Computed values

1. amorphous gallium-zinc oxide (1:1 Ga:Zn), Zn atom (bonded to 3 O; to 5 O without the defect; 2.79 Å from the defect) at an O vacancy holding two H (charge +2; as one H on metal and a hydroxyl; the missing O was bonded to 2 Ga and 1 Zn; nearest metals Ga at 1.8 Å, Zn at 2.2 Å, Ga at 2.9 Å, Zn at 3.1 Å and Ga at 3.2 Å): DFT-r2SCAN (remark: such values missed their lab check; a learned potential made the glass) ⁶⁷Zn NQCC (C_Q) 54.2 MHz, asymmetry parameter of the nuclear quadrupole interaction 0.25
2. ordered Hf0.5Zr0.5O2 [#7], titanium–aluminum complex (Ti(Hf)–Al(Hf)), polar orthorhombic phase, Hf and Zr in alternate (001) planes, charge 0, spin 1/2, about C1 symmetry, nucleus: Zr with 7 O at 2.05 to 2.34 Å, 3.57 Å from the atom with the most spin: r2SCAN on HSE06 geometries (remark: a lower, rearranged state exists) C_Q(⁹¹Zr) -27.0 MHz, integrated spin magnetization in the atom's Voronoi volume -0.001 electrons
3. α-cristobalite SiO2(101) with 4.9 NH2 per nm², etch step (*O)3SiF + HF(g) → (*O)2SiF2 + *OH (HF breaking the Si-O back bond, with a neighbouring group of the surface as the proton's relay), in-plane cell area of 1.63 nm²: HSE06-D3(BJ)//r2SCAN+rVV10 with a CCSD(T) cluster correction (remark: r2SCAN+rVV10 missed its lab check on barriers; the surface is metastable, as it has a lower form) ΔE‡ relative to the adsorbed reactants 1.36 eV, ΔE_TS vs. isolated reactants 0.76 eV, energy barrier for the reverse reaction 0.99 eV
4. H substituting for one Ti atom 0.2 Å below the (100) surface of TiN, H against the vacancy wall, formation of the vacancy counted: RPBE on rescaled rev-vdW-DF2 geometries (remark: the same calculation in rev-vdW-DF2 missed its lab check on pure metals; reference state: run without spin, though it may be magnetic) E_seg (vs. equivalent site 4.2 Å deep, negative when this site is preferred) -0.32 eV
5. monoclinic HfO2 [P21/c], N on O's site next to N on O's site, on the O site with 3 Hf neighbours at a mean 2.08 Å and the O site with 3 Hf neighbours at a mean 2.08 Å, net spin 0 μB at charge 0 and 1 μB at charge -1, in a metastable form at charge -1: HISS + one-dimensional multiphonon theory with HSE06 coupling (remark: it has rearranged away from the named sites; one charge is never the lowest (negative U); such values missed their lab check badly, and real capture can be far faster) direct nonradiative multiphonon electron capture cross section at T = 300 K, initial charge state 0 8.5e-16 cm²
6. β-gallium sesquioxide, gold substituting for gallium (Au(Ga)), Ga site, CN = 6 (O), d_avg = 2.00 Å, M = 1 μB (q = +1), 0 μB (q = 0): HISS (remark: from an extrapolated curve; such barriers missed their lab check, and real ones can be far lower) ΔE_b for electron capture, q = +1 (classical, from potential energy curves along the configuration coordinate) 0.47 eV
7. amorphous gallium-zinc oxide (5:1 Ga:Zn), O atom (bonded to 3 Ga at 1.83 to 2.07 Å), quenched, defect-free, sample ID 5: DFT-r2SCAN (remark: such values missed their lab check; a learned potential made the glass) ¹⁷O quadrupole coupling C_Q (eQV_zz/h) 5.63 MHz, asymmetry parameter of the nuclear quadrupole interaction 0.49
8. reaction Rh(EtCp)(chd)* → Rh(cyclo[CH2CHCHCHCHCH])(EtCp)* + H* on Rh(111) precovered with 7.6 O per nm², 1.57 nm² cell, chd: 1,3-cyclohexadiene: optB88-vdW//rev-vdW-DF2 (remark: the same calculation in rev-vdW-DF2 missed its lab check on clean surfaces' barriers; the layer has a lower arrangement that the search missed; counts from the reactant's rearranged layer; the top may be too high, as its layer is in a higher form than the reactant's; the search may have missed a lower arrangement of the layer; any barrier to entering the layer is left out) transition-state energy relative to the gas-phase reactant -1.17 eV
9. reaction Ir(cyclo[CCH2CH2CHCHCH2CH2CH])(EtCp)* → Ir(EtCp)* + cyclo[CCH2CH2CHCHCH2CH2CH]* on Si-terminated IrSi(011) (axes b < a < c): harmonic transition-state theory on optB88-vdW//rev-vdW-DF2 (remark: the same calculation in rev-vdW-DF2 missed its lab check on barriers; the barrier may be far too high, as the path may not begin at the reactant's lowest pose) log10(k_f/s⁻¹) at 200 °C -0.2, log10(k_f/s⁻¹) at 300 °C 2.2, log10(k_f/s⁻¹) at 400 °C 3.9, lg(k_rev/s⁻¹) at 300 °C, site-normalised, unit coverages -4.0
10. (10-10)-oriented β-Si3N4 covered by NH2 and NH species at respective areal densities of 4.5 and 4.5 per nm², etch step (*N)SiF3 + HCl(g) → *NH + SiClF3(g) (HCl breaking the last Si-N back bond; once the site has reacted with 2 HF; the site also has a dative bond to *NH2), in-plane cell area of 1.32 nm²: HSE06-D3(BJ)//r2SCAN+rVV10 (remark: not checked against measurements) reaction energy from separated reactants to separated products 0.22 eV
11. outward hopping of atomic F at the Ru(10-11) facet, 1.5 F/nm², most stable site at 2.15–4.3 Å depth → most stable site at depth ≤ 2.15 Å: RPBE + harmonic transition-state theory on rescaled rev-vdW-DF2 geometries and vibrations (remark: not checked against measurements; metastable, as a structure with a displaced host atom lies lower; the saddle leads to a state with a displaced host atom) decimal logarithm of the rate constant k in reciprocal seconds at 200 °C 7.4, decimal logarithm of the rate constant k in reciprocal seconds at 300 °C 8.4, decimal logarithm of the rate constant k in reciprocal seconds at 400 °C 9.1
12. nickel disilicide (NiSi2) [#225], vacancy-assisted iridium migration, substitutional on the Ni site, paired with V_Ni: DFT-r2SCAN (remark: this method missed its lab check; an upper bound) extrinsic diffusion activation energy (fixed vacancy concentration) 4.81 eV
13. aqueous conversion of [Hg(CH2N5)2(H2O)3] (square pyramidal, singlet, ligand bound by 2 ring N) to [Hg(CH2N5)2(H2O)2] (seesaw, singlet, ligand bound by 2 ring N), balanced by liquid water; ligand, in any protonation state: 5-aminotetrazolate: ωB97M-V/SMD//B3LYP-D4 with 12 explicit outer waters and a learned potential's vibrations (remark: not checked against measurements; unsure by about 10 kJ/mol) standard Gibbs energy change at 25 °C 1.0 kJ mol⁻¹
14. TS2 for the aqueous H2O2 oxidation of the Si-Sn bond in the SiF3-SnH3 cluster model of SiGeSn, 3 further explicit waters, etchant at 1 mol/L, multistep oxidation; at this point: Si-O forms: B3LYP-D4/C-PCM length of the Si–Sn bond to the leaving group 2.612 Å, imaginary-mode frequency ν_i (magnitude) 35 cm-1, internuclear distance of the nascent Si–O bond 2.704 Å, angle of the bond being formed to the leaving-group bond 81 degrees
15. nickel monosilicide (NiSi) [#62], freestanding 1.28-nm-thick (100)-oriented thin film, atomic layers: 20, termination: Si on Ni (both surfaces), as-cut outer layer spacing: 0.87 Å, adsorbate: H (ordered, top surface, 5.4 atoms/nm²), temperature: 300 K, current direction: [010], projection: atomic spheres: DFT-r2SCAN ballistic conductance projected onto the H adsorbate, normalized to the total 0.2 %, fraction of the ballistic conductance carried by layer 1 from the top (Si) 2.8 %, fraction of the ballistic conductance carried by layer 2 from the top (Ni) 7.3 %, fraction of the ballistic conductance carried by layer 3 from the top (Ni) 8.8 %, fraction of the ballistic conductance carried by layer 4 from the top (Si) 1.5 %, fraction of the ballistic conductance carried by layer 5 from the top (Si) 2.0 %
16. InGaZnO4 in a low-density amorphous state at 5.53 g/cm³, O atom (bonded to 2 In and 1 Ga; 2.78 Å from the defect) at an O vacancy with one H 3.2 Å away (charge -1; as H on metal; the missing O was bonded to 3 In and 1 Ga; the metals nearest to the vacant site are Zn at 1.4 Å, In at 1.8 Å, In at 2.3 Å, Ga at 3.0 Å and Ga at 3.5 Å): HSE06 on r2SCAN geometries (remark: such values missed their lab check; a learned potential made the glass; metals trap two of the electrons, and in HSE06 such forms are almost never as stable as charge +1; includes a lasting rearrangement of the glass; the sign means little, as η is near 1) ¹⁷O quadrupole coupling C_Q (eQV_zz/h) -4.82 MHz
17. copper (Cu) [#225], pair of substitutional nickel (replacing copper) and interstitial hydrogen atoms, cell with 108 lattice sites, defect–defect distance 1.55 Å, 3 bridging host atoms, H 3-fold coordinated to Cu: DFT-r2SCAN minimum H-Cu distance 1.66 Å
18. Ir(111)-(2×2)-O (θ = 1/4, fcc sites), N atom (in C3CoNO4; bonded to O and Co, and to Ir of the surface) of reacted Co(CO)3(NO) (split into C2CoNO3 (on Ir) and CO (on Ir and O)), coverage = 0.98/nm2: r2SCAN+rVV10 (remark: other products may be lower) nitrogen–oxygen bond length 1.19 Å, nitrogen–cobalt bond length 1.76 Å, N–Ir(surf) bond length 1.95 Å, perpendicular height above the outermost heavy atom of the adsorbate-free substrate 0.8 Å
19. NH2/Ge(111):H, with each top-layer Ge bonded to a single H, adsorbed without dissociation, 0.80/nm²: r2SCAN+rVV10 (remark: at best metastable, as a reacted form is lower in r2SCAN+rVV10; a bond of the surface opens) d_min(N_ads-Ge_surf) 1.90 Å, largest change in N-H bond length on adsorption -0.010 Å
20. TiSi [Pnma], Pt on Si's site: PBEsol on r2SCAN geometries (remark: not checked against measurements) solution energy of Pt relative to bulk Pt and bulk Si 0.67 eV
21. amorphous In-Ga-Zn oxide (In:Ga:Zn = 1:4:1), O atom (bonded to 2 Ga and 1 Zn at 1.88 to 1.97 Å), defect-free, quenched sample 6: DFT-r2SCAN (remark: such values missed their lab check; a learned potential made the glass) ¹⁷O quadrupole coupling C_Q (eQV_zz/h) 2.41 MHz, asymmetry parameter of the nuclear quadrupole interaction 0.10
22. SiO2/Si(001) stack compressed biaxially by 1.5%, O atom (bonded to 2 Si at 1.55 to 1.70 Å with an angle of 173°; 3.2 Å from the defect's centre; 5.7 Å into the amorphous SiO2 from the interface) at interstitial H (charge -1; 5.1 Å into the amorphous SiO2 from the interface) in a stack: DFT-HSE06 (remark: one small model of the interface) IAO partial charge on O in the ground state -0.93 e
23. luzonite-type Ga0.75Al0.25As, cadmium substituting for gallium (Cd(Ga)), ordered phase of the alloy: DD-RSH-CAM d_NN(Cd–As) at q = -1 2.58 Å, Cd displacement from the ideal lattice site, charge state -1 0.01 Å
24. titanium disilicide (TiSi2) [#63], freestanding NW (wire axis ∥ [100], D = 0.45 nm), 4-atom TiSi3 repeat unit, axial transport at 300 K: RPBE on rescaled r2SCAN geometries (remark: not checked against measurements; partly reconstructed from the ideal cut; very sensitive to the Fermi level) ballistic Landauer conductance at μ − E_F = -0.2 eV 1.40 G₀, ballistic Landauer conductance at μ − E_F = -0.1 eV 0.870 G₀, ballistic Landauer conductance at μ − E_F = +0.1 eV 2.50 G₀, ballistic Landauer conductance at μ − E_F = +0.2 eV 2.67 G₀
25. alpha-quartz GeO2 [P3121], Al on Ge's site next to a vacancy of O, charge +1, atom: O with 3 Ge at 1.85 to 2.01 Å, 2.0 Å from the defect: DFT-r2SCAN ground-state Bader charge of O -1.27 e, change in O Bader charge relative to the perfect crystal -0.01 e
26. wurtzite zinc monoxide [#186], fluorine–silver complex (F(O)–Ag(Zn)), charge +1, spin 1/2, about Cs symmetry, nucleus: O with 3 Zn at 1.98 to 1.99 Å and 1 Ag at 2.14 Å, 2.14 Å from the atom with the most spin: DFT-HSE06 N_p↑ − N_p↓ in the atom's PAW sphere 0.206 electrons
27. 2H-tungsten(IV) selenide [#194], phosphorus–molybdenum complex (P(Se)–Mo(W)), 2H polytype, at the measured lattice, charge 0, Cs symmetry, local vibrational mode: the 3rd highest of 3, mainly a stretch of W-P: DFT-HSE06 harmonic frequency 361 cm-1
28. monoclinic (P21/c) ZrO2 where Y and Gd occupy 3.12% and 3.12% of the cation sites and compensating vacancies occupy 1.56% of the O sites, zero external stress, random alloy modelled by one Zr30YGdO63 SQS: DFT-PBEsol (remark: not checked against measurements) energy relative to the polar orthorhombic Pca2_1 phase -41.4 meV per formula unit
29. germanium dangling bond with two Ge neighbors and one O neighbor, near the interface between Ge(001) and SiO2, 0.6 Å into the Ge from interface 1, total charge 0, reaction: Ge• + HCl → Ge-Cl + H: HSE06 + transition-state theory with a kT/h prefactor (remark: one path at one site in one model; a route with other bond changes is lower; the released atom ends up bonded, not free; an end point may not be fully relaxed; may include a change elsewhere in the stack; more than one step, with one saddle converged; not checked against measurements) base-10 logarithm of the reverse rate constant (s⁻¹) including zero-point energy at 125 °C 5.2, base-10 logarithm of the reverse rate constant (s⁻¹) including zero-point energy at 400 °C 8.6
30. bare (111)-oriented platinum surface, ordered monolayer of the sulfonic acid C12H26O3S (R-SO3H → RSO3* + ½ H2, R = dodecyl), molecular coverage 3.75 nm⁻², 1 per periodic cell: rev-vdW-DF2 (remark: this kind of calculation missed its lab check) z_max(molecules) − z_max(uncoated surface), excluding H atoms 13.6 Å
31. initially bare Mo(100), then modified (added N: 10.1 per nm²), recoil ejection of Mo from the surface, kick along the outward normal to the Mo atom, which has 9 Mo-Mo and 4 Mo-N bonds to the surface and lies 0.25 Å below the highest atom, 0.79 nm² cell at 0 K, one trajectory after a recoil of 7.634 eV: r2SCAN molecular dynamics attractive force drawing Mo back to the surface after 14.73 fs 3.02 eV/Å, attractive force drawing Mo back to the surface after 27.81 fs 3.29 eV/Å, attractive force drawing Mo back to the surface after 47.46 fs 3.24 eV/Å, attractive force drawing Mo back to the surface after 69.92 fs 1.88 eV/Å, attractive force drawing Mo back to the surface after 97.99 fs 1.01 eV/Å, attractive force drawing Mo back to the surface after 131.67 fs 0.62 eV/Å
32. the reaction CH3NH* → CH3N* + H* on Mo/Si-terminated tetragonal MoSi2(110): harmonic transition-state theory on optB88-vdW//rev-vdW-DF2 (remark: the same calculation in rev-vdW-DF2 missed its lab check on barriers) log10(k_f/s⁻¹) at 200 °C 3.9, log10(k_f/s⁻¹) at 300 °C 5.6, log10(k_f/s⁻¹) at 400 °C 6.8, lg(k_rev/s⁻¹) at 300 °C, site-normalised, unit coverages -0.6